monoclinic aluminum orthovanadate (AlVO4) [C2/m] / DFT-r2SCAN / ΔEf: -2.85 eV/atom
Sc16Ni3Pd5 [R3m] / DFT-r2SCAN / ΔEf: -0.54 eV/atom
kyanite-type Al2GeO5 / DFT-r2SCAN / ΔEf: -2.76 eV/atom
monoclinic CuGd15Ca8O32 [C2/m] / DFT-r2SCAN / ΔEf: -3.34 eV/atom
tetragonal ScBa2LiSi2 [P-4m2] / DFT-r2SCAN / ΔEf: -0.53 eV/atom
tetragonal Ir2KB2 [I4/mmm] / DFT-r2SCAN / ΔEf: -0.34 eV/atom
triclinic Mo2NiO7 [P-1] / r2SCAN+U+rVV10 / ΔEf: -1.76 eV/atom
orthorhombic Pr2SeS2 [Pnma] / HSE06+D3 / ΔEf: -2.38 eV/atom
CuGe2As3 [Cc] / DFT-r2SCAN / ΔEf: -0.06 eV/atom
Y5V2O12 [P-1] / r2SCAN+U / ΔEf: -3.51 eV/atom
monoclinic NH4Mo5S10·2NH3 [Pm] / rev-vdW-DF2 / ΔEf: -0.63 eV/atom
rhombohedral Ir2OsTi2Ge2 [R3m] / DFT-r2SCAN / ΔEf: -0.71 eV/atom
Ir5PtIn3GeS4 [P2] / DFT-HSE06 / ΔEf: -0.46 eV/atom
monoclinic VHf4Cr6MnO32 [Cm] / r2SCAN+rVV10 / ΔEf: -2.28 eV/atom
tetragonal Al2ZnGeAs4 [I-4] / r2SCAN+rVV10 / ΔEf: -0.40 eV/atom
orthorhombic Ga2In12MnMgLiAs16 [Fmm2] / r2SCAN+rVV10 / ΔEf: -0.35 eV/atom
cubic ZrCo2Ge [Fm-3m] / DFT-r2SCAN / ΔEf: -0.43 eV/atom
tetragonal BiAg2Ca5 [I4/mcm] / DFT-r2SCAN / ΔEf: -0.49 eV/atom
orthorhombic ReScMgN4 [Imma] / DFT-r2SCAN / ΔEf: -0.93 eV/atom
KMg2BiTe [Pnma] / r2SCAN+rVV10 / ΔEf: -0.79 eV/atom
hexagonal Nb4YSe8 [P63/mmc] / r2SCAN+rVV10 / ΔEf: -1.27 eV/atom
hexagonal CuLiNaPO4 [P62] / DFT-HSE06 / ΔEf: -1.94 eV/atom
rhombohedral lanthanum(III) oxide (La2O3) [R-3m] / DFT-r2SCAN / ΔEf: -3.65 eV/atom; vs measured: La2O3 (P-3m1): formation enthalpy -1794.1 kJ/mol (298 K)
orthorhombic Ac2BaO4 [Cmcm] / DFT-r2SCAN / ΔEf: -3.31 eV/atom